Simulation summary

Cu7Si [P-6m2] | r2SCAN | theoretical band gap 0.00 eV
AgGeSiP3 [Cm, No. 8] | HSE06 | theoretical band gap 0.31 eV
Cu6MgS6 [R-3m, No. 166] | HSE06 | theoretical band gap 0.00 eV
LiCu15Al16Se24S8 [P1, No. 1] | B3LYP | theoretical band gap 2.71 eV